DFT results

r2SCAN predicts that Ag solute in cubic NiSi2 (nickel disilicide) [#225] (rich limits set by the pure elements or spontaneous vacancies, ignoring other compounds) (remark: not checked against measurements) has an equilibrium interstitial diffusion activation energy Q in the Ni-rich limit, measured from its lowest-energy site of 5.61 eV and an equilibrium interstitial diffusion activation energy Q in the Si-rich limit, measured from its lowest-energy site of 5.44 eV. RPBE on r2SCAN geometries predicts that Ag solute in cubic ZrC (zirconium(IV) carbide) [#225] (rich limits set by the pure elements or spontaneous vacancies, ignoring other compounds) (remark: not checked against measurements) has an equilibrium interstitial diffusion activation energy Q in the Zr-rich limit, measured from its lowest-energy site of 6.17 eV and an equilibrium interstitial diffusion activation energy Q in the C-rich limit, measured from its lowest-energy site of 5.30 eV. optB86b-vdW on r2SCAN geometries gives In solute in trigonal Nb2N (niobium subnitride) [#162] (rich limits set by the pure elements or spontaneous vacancies, ignoring other compounds) (remark: not checked against measurements; a lower, disordered structure isn't counted; this route is in doubt) an equilibrium interstitial diffusion activation energy Q in the Nb-rich limit, measured from its lowest-energy site of 5.98 eV and an equilibrium interstitial diffusion activation energy Q in the N-rich limit, measured from its lowest-energy site of 7.56 eV. r2SCAN predicts that Pd solute in hexagonal WC (tungsten monocarbide) [#187] (rich limits set by the pure elements or spontaneous vacancies, ignoring other compounds) (remark: not checked against measurements) has an equilibrium interstitial diffusion activation energy Q in the W-rich limit, measured from its lowest-energy site of 9.68 eV and an equilibrium interstitial diffusion activation energy Q in the C-rich limit, measured from its lowest-energy site of 10.14 eV. r2SCAN predicts that Ir solute in orthorhombic ZrSi2 (zirconium disilicide) [#63] (rich limits set by the pure elements or spontaneous vacancies, ignoring other compounds) (remark: not checked against measurements) has an equilibrium interstitial diffusion activation energy Q in the Zr-rich limit, measured from its lowest-energy site of 3.39 eV and an equilibrium interstitial diffusion activation energy Q in the Si-rich limit, measured from its lowest-energy site of 3.39 eV. RPBE on r2SCAN geometries predicts that Zn solute in hexagonal TiB2 (titanium diboride) [#191] (rich limits set by the pure elements or spontaneous vacancies, ignoring other compounds) (remark: not checked against measurements; may not be converged with the cell's size; this route is in doubt) has an equilibrium interstitial diffusion activation energy Q in the Ti-rich limit, measured from its lowest-energy site of 8.02 eV and an equilibrium interstitial diffusion activation energy Q in the B-rich limit, measured from its lowest-energy site of 8.91 eV. r2SCAN predicts that Nb solute in cubic TaC (tantalum(IV) carbide) [#225] (rich limits set by the pure elements or spontaneous vacancies, ignoring other compounds) (remark: not checked against measurements) has an equilibrium interstitial diffusion activation energy Q in the Ta-rich limit, measured from its lowest-energy site of 12.99 eV and an equilibrium interstitial diffusion activation energy Q in the C-rich limit, measured from its lowest-energy site of 13.62 eV. optB86b-vdW on r2SCAN geometries gives dissolved Cr in TiSi2 [Fddd] (rich limits set by the pure elements or spontaneous vacancies, ignoring other compounds) (remark: not checked against measurements; this route is in doubt) an equilibrium interstitial diffusion activation energy Q in the Ti-rich limit, measured from its lowest-energy site of 2.21 eV and an equilibrium interstitial diffusion activation energy Q in the Si-rich limit, measured from its lowest-energy site of 3.86 eV. optB86b-vdW on r2SCAN geometries gives Au solute in hexagonal NbN (niobium(III) nitride) [#187] (rich limits set by the pure elements or spontaneous vacancies, ignoring other compounds) (remark: not checked against measurements) an equilibrium interstitial diffusion activation energy Q in the Nb-rich limit, measured from its lowest-energy site of 9.79 eV and an equilibrium interstitial diffusion activation energy Q in the N-rich limit, measured from its lowest-energy site of 12.46 eV. PBEsol on r2SCAN geometries predicts that Au solute in hexagonal TaN (tantalum(III) nitride) [#187] (rich limits set by the pure elements or spontaneous vacancies, ignoring other compounds) (remark: not checked against measurements) has an equilibrium interstitial diffusion activation energy Q in the Ta-rich limit, measured from its lowest-energy site of 10.91 eV and an equilibrium interstitial diffusion activation energy Q in the N-rich limit, measured from its lowest-energy site of 13.58 eV. r2SCAN gives Ag solute in tetragonal Ta (elemental tantalum) [#136] (remark: this method missed its lab check; this route is in doubt) an activation energy for interstitial diffusion at equilibrium, referenced to the most stable site of 4.74 eV. PBEsol on r2SCAN geometries predicts that dissolved Zn in V2N [P-31m] (rich limits set by the pure elements or spontaneous vacancies, ignoring other compounds) (remark: not checked against measurements) has an equilibrium interstitial diffusion activation energy Q in the V-rich limit, measured from its lowest-energy site of 3.78 eV and an equilibrium interstitial diffusion activation energy Q in the N-rich limit, measured from its lowest-energy site of 5.47 eV. optB86b-vdW on r2SCAN geometries predicts that Cd solute in cubic HfC (hafnium(IV) carbide) [#225] (rich limits set by the pure elements or spontaneous vacancies, ignoring other compounds) (remark: not checked against measurements) has an equilibrium interstitial diffusion activation energy Q in the Hf-rich limit, measured from its lowest-energy site of 7.66 eV and an equilibrium interstitial diffusion activation energy Q in the C-rich limit, measured from its lowest-energy site of 6.99 eV. PBEsol on r2SCAN geometries gives Sb solute in tetragonal Ta4N5 [#87] (rich limits set by the pure elements or spontaneous vacancies, ignoring other compounds) (remark: not checked against measurements; a lower, disordered structure isn't counted; a lower resting form isn't counted; this route is in doubt) an equilibrium interstitial diffusion activation energy Q in the Ta-rich limit, measured from its lowest-energy site of 5.75 eV and an equilibrium interstitial diffusion activation energy Q in the N-rich limit, measured from its lowest-energy site of 7.19 eV. PBEsol on r2SCAN geometries predicts that Rh solute in hexagonal ZrB2 (zirconium boride) [#191] (rich limits set by the pure elements or spontaneous vacancies, ignoring other compounds) (remark: not checked against measurements; may not be converged with the cell's size; this route is in doubt) has an equilibrium interstitial diffusion activation energy Q in the Zr-rich limit, measured from its lowest-energy site of 7.71 eV and an equilibrium interstitial diffusion activation energy Q in the B-rich limit, measured from its lowest-energy site of 8.86 eV.